crystal & space group & case & method & remark & result \\
\hline
HgCu$_{2}$SiSeS$_{2}$Te & Cm & +3% uniaxial strain along [001] & DFT (PBEsol) & - & elastic strain energy 3.796 meV atom⁻¹; uniaxial normal stress (compression negative) 1.913 GPa \\
intermetallic WNi$_{5}$Al$_{4}$ & P4/mmm & -3% biaxial strain in the (001) plane & HSE06 hybrid DFT & doubtful & elastic strain energy 11.19 meV atom⁻¹ \\
intermetallic Co$_{2}$Ni$_{3}$Cu$_{2}$Al$_{7}$ & Amm2 & -3% biaxial strain in the (010) plane & MACE-MPA-0 (machine-learned potential) & - & elastic strain energy 25.31 meV atom⁻¹; mean biaxial stress (tension positive) -11.96 GPa \\
scandium monotelluride & P6$_{3}$/mmc & +2% biaxial strain in the (0001) plane, other dimensions held & MACE-MPA-0 (machine-learned potential) & - & elastic strain energy 7.907 meV atom⁻¹; mean biaxial stress (tension positive) 2.371 GPa \\
SnGeSSe & P2$_{1}$/m & -2% biaxial strain in the (001) plane & rev-vdW-DF2 & - & elastic strain energy 6.352 meV atom⁻¹; mean biaxial stress (tension positive) -2.094 GPa \\
indium gallium aluminum arsenide (In$_{4}$Ga$_{2}$AlAs$_{7}$) & C2 & +0.8% biaxial strain in the (001) plane & DFT (PBEsol) & - & elastic strain energy 0.965 meV atom⁻¹; mean biaxial stress (tension positive) 0.830 GPa \\
cuprous oxide & Imma & +1% biaxial strain in the (010) plane, other dimensions held & PET-MAD-S 1.6 (machine-learned potential) & doubtful: it relaxed to a cell whose proportions differ from the given one's by over 8% & elastic strain energy 0.982 meV atom⁻¹; mean biaxial stress (tension positive) 1.275 GPa \\
Ca4Mg2As2BiSb & Cm & +1% uniaxial strain along [001] & SevenNet-0 (machine-learned potential) & - & elastic strain energy 0.332 meV atom⁻¹; uniaxial normal stress (compression negative) 0.377 GPa \\
Rb2Al2PbSn & P4mm & +4.5% shear strain between [110] and [001] & MACE-MPA-0 (machine-learned potential) & - & elastic strain energy 1.993 meV atom⁻¹; shearing stress 0.422 GPa \\
zirconium manganese germanide (ZrMnGe) & I4/mmm & +2.25% uniaxial strain along [001] & SCAN & doubtful & elastic strain energy 5.390 meV atom⁻¹; uniaxial normal stress (compression negative) 4.588 GPa \\
barium cuprate & Cmmm & +1.6% uniaxial strain along [010] & HSE12s & - & elastic strain energy 2.878 meV atom⁻¹; uniaxial normal stress (compression negative) 3.804 GPa \\
CsH5P2O8 & P-1 & +3% biaxial strain in the (100) plane & DFT (PBEsol) & - & elastic strain energy 1.033 meV atom⁻¹; mean biaxial stress (tension positive) 0.663 GPa \\
hexagonal cadmium sulfide & - & -1% biaxial strain in the (10-10) plane & MACE-MPA-0 (machine-learned potential) & - & elastic strain energy 1.124 meV atom⁻¹; mean biaxial stress (tension positive) -0.673 GPa \\
intermetallic TaPb$_{2}$ & Fddd & +2% uniaxial strain along [010] & PET-OMat-S (machine-learned potential) & - & elastic strain energy 3.436 meV atom⁻¹; uniaxial normal stress (compression negative) 2.143 GPa \\
titanium indium nitride (Ti$_{3}$InN) & Pm$\bar{3}$m & -2.4% uniaxial strain along [001], other dimensions held & DFT-LDA & - & elastic strain energy 5.351 meV atom⁻¹; uniaxial normal stress (compression negative) -5.869 GPa \\
Mn2Ni4PtPd & Pmmm & +2.25% biaxial strain in the (001) plane & MACE-MPA-0 (machine-learned potential) & - & elastic strain energy 9.063 meV atom⁻¹; mean biaxial stress (tension positive) 4.823 GPa \\
α2-trititanium aluminide & - & -0.5% biaxial strain in the (11-20) plane & N12 & - & elastic strain energy 0.641 meV atom⁻¹; mean biaxial stress (tension positive) -1.023 GPa \\
HgPb$_{2}$O$_{2}$Cl$_{2}$ & C2/m & -1.2% biaxial strain in the (010) plane & DFT-LDA & - & elastic strain energy 0.961 meV atom⁻¹; mean biaxial stress (tension positive) -0.628 GPa \\
intermetallic AgRu$_{2}$Al$_{3}$In & Amm2 & +3.6% biaxial strain in the (001) plane, other dimensions held & PET-OMat-S (machine-learned potential) & - & elastic strain energy 32.85 meV atom⁻¹; mean biaxial stress (tension positive) 8.409 GPa \\
intermetallic Au$_{2}$Ag$_{6}$Bi & Immm & +0.75% shear strain between [100] and [001] & HSE06 hybrid DFT & - & elastic strain energy 0.133 meV atom⁻¹; shearing stress 0.293 GPa \\
3R-Lu$_{2}$CCl$_{2}$ & - & +2% uniaxial strain along [1-100] & rev-vdW-DF2 & - & elastic strain energy 3.439 meV atom⁻¹; uniaxial normal stress (compression negative) 2.823 GPa \\
strontium copper oxide (SrCu$_{2}$O$_{3}$) & Cmmm & -3% uniaxial strain along [001] & MACE-MPA-0 (machine-learned potential) & - & elastic strain energy 3.673 meV atom⁻¹; uniaxial normal stress (compression negative) -2.894 GPa \\
SrCsCO$_{3}$F & P$\bar{6}$m2 & -2% biaxial strain in the (11-20) plane & PET-OMat-S (machine-learned potential) & - & elastic strain energy 3.747 meV atom⁻¹; mean biaxial stress (tension positive) -1.713 GPa \\
potassium tantalum niobium oxide (K$_{4}$Ta$_{3}$NbO$_{12}$) & Im$\bar{3}$m & +1% biaxial strain in the (111) plane & DFT (PBEsol) & - & elastic strain energy 2.652 meV atom⁻¹; mean biaxial stress (tension positive) 3.470 GPa \\
intermetallic Fe$_{2}$PtNi$_{3}$ & P4/mmm & -1.6% biaxial strain in the (001) plane & PET-OMat-S (machine-learned potential) & - & elastic strain energy 4.597 meV atom⁻¹; mean biaxial stress (tension positive) -3.996 GPa \\
Th3P4-type hafnium(IV) nitride & - & +1.5% biaxial strain in the (110) plane & PET-MAD-S 1.6 (machine-learned potential) & - & elastic strain energy 4.948 meV atom⁻¹; mean biaxial stress (tension positive) 4.765 GPa \\
KCO2H & Cmcm & -1% biaxial strain in the (100) plane & PET-OMat-S (machine-learned potential) & - & elastic strain energy 0.335 meV atom⁻¹; mean biaxial stress (tension positive) -0.375 GPa \\
8H-ZnS & P63mc & -2.4% biaxial strain in the (11-20) plane & Stillinger-Weber (force field) & - & elastic strain energy 8.128 meV atom⁻¹; mean biaxial stress (tension positive) -3.039 GPa \\
Mg6SnO8 & Fm-3m & +0.75% biaxial strain in the (001) plane & rigid-ion Morse (force field) & - & elastic strain energy 0.811 meV atom⁻¹; mean biaxial stress (tension positive) 1.600 GPa \\
HfIn$_{2}$Br$_{2}$I$_{4}$ & C2/m & +3% biaxial strain in the (100) plane, other dimensions held & MACE-MPA-0 (machine-learned potential) & - & elastic strain energy 2.850 meV atom⁻¹; mean biaxial stress (tension positive) 0.307 GPa \\
ordered Hg$_{0.25}$Zn$_{0.75}$S & P3m1 & +1% biaxial strain in the (0001) plane & Stillinger-Weber (force field) & - & elastic strain energy 1.652 meV atom⁻¹; mean biaxial stress (tension positive) 1.283 GPa \\
intermetallic Ta$_{2}$V$_{3}$W & R$\bar{3}$m & +1% biaxial strain in the (11-20) plane & DFT-LDA & - & elastic strain energy 3.048 meV atom⁻¹; mean biaxial stress (tension positive) 3.252 GPa \\